{"formula": "TaSi5C6", "sg": "P3m1, #156", "xc": "PET-OMAD-S (machine-learned potential)", "incompressibility [GPa]": 209}